| Crystal | Case | Functional | Remark | Shortest distance from the molecule's Mo to the surface's Mo [Å] |
|---|---|---|---|---|
| clean Mo(110) | tricarbonyl(cycloheptatriene)molybdenum adsorbed on a full inhibitor layer of (dimethylamino)trimethylsilane (bound by SiMe3(NMe2) → SiC5H14N* + ½ H2; 2.0 per nm²), less one molecule per cell,, 1.54 nm² cell | r2SCAN+rVV10 | the adsorbed molecule has taken so much charge that it has all but reacted | 2.61 |